[PET-OMAD-S (machine-learned potential)] In3PSb2 [P3m1]: compression modulus = 46 GPa